First-principles data

With DFT (LDA), we obtain for W₆C₅ in C2/m a near-Fermi-level density of states (DOS, window half-width ≈ 0.4 eV) of 0.339 states/eV per atom.